DFT (r2SCAN) predicts that V_C near the interface of SiO2 on polar 4H-SiC surfaces (interface model 3) (6.4 Å from the SiO2/4H-SiC(0001) interface (Si face, interface 1), on the SiC side, site bonded to 4 Si) (remark: one site in one model; shallow levels aren't counted) has a stable charge state in the p-type limit (EF at the top of the 4H-SiC valence band) of 2 e and a q at EF = E_CBM (4H-SiC) of -2 e.